Task: estimate the HSE06 (relaxed in HSE06) result for N on O's site in amorphous Ga-Zn oxide (Ga:Zn = 5:1) (at an O site originally bonded to Ga at 1.81 Å, Ga at 1.92 Å, Zn at 2.02 Å) (remark: a learned potential made the glass; not checked against measurements, and a related check on crystals missed; one site in one model).
Answer: effective electron–electron correlation energy U 0.01 eV

Q: What does r²SCAN give for a Ga vacancy near the interface of SiO2 on the polar faces of Al0.25Ga0.75N (5.8 Å into the Al0.25Ga0.75N from interface 1, the metal face, (0001), of Al0.25Ga0.75N against SiO2, at a site bonded to 4 N) (remark: one site in one model; a broken-symmetry spin state; the same calculation in HSE06 missed its lab check)?
A: The disproportionation energy U_eff for 2 D^q → D^(q+1) + D^(q−1), q = 0 is 0.42 eV.

Task: estimate the TASK result for a P vacancy near the interface of Al2O3 on In-terminated InP(001) (1.9 Å into the InP from interface 2, the lower cation-terminated (001) face of InP against Al2O3, at a site bonded to 4 In) (remark: one site in one model; the defect moves or rebonds away from this site; includes a wider rearrangement of the stack; the same calculation in HSE06 missed its lab check).
Answer: disproportionation energy U_eff for 2 D^q → D^(q+1) + D^(q−1), q = +2 -0.37 eV, disproportionation energy U_eff for 2 D^q → D^(q+1) + D^(q−1), q = +1 1.08 eV and disproportionation energy U_eff for 2 D^q → D^(q+1) + D^(q−1), q = 0 0.30 eV

Task: estimate the DD-PBE0 result for oxygen interstitial in a-InGaZnO4 (at a site where it rests at charge 0 as a peroxide ion, with O bonded to Ga at 1.86 Å, Ga at 2.25 Å, and O bonded to Zn at 1.92 Å) (remark: a learned potential made the glass; not checked against measurements, and a related check on crystals missed; a single hole may be bound too weakly; one site in one model; includes a lasting rearrangement of the glass).
Answer: effective electron–electron correlation energy U -0.19 eV